Compound & Space group & System & observed & Method & Result \\
\hline
orthorhombic Cu5Pd4 & Immm, No. 71 & - & - & r2SCAN meta-GGA & G 55 GPa; E-modulus 149 GPa \\
ThB4 & P4/mbm & - & Young's modulus 148 GPa (ThB4 type) & r2SCAN+rVV10 & G 190 GPa; E-modulus 437 GPa \\
tetragonal Pt2CoTi & P4/mmm, No. 123 & neutral Co vacancy, μ_Co at the Co-rich limit & - & r2SCAN meta-GGA & E_f 1.4 eV \\
tetragonal Ni6VGe & P4/mmm, No. 123 & - & - & the RPA on formation and cohesion (on r2SCAN's orbitals) & ΔEf^RPA -0.22 eV/atom \\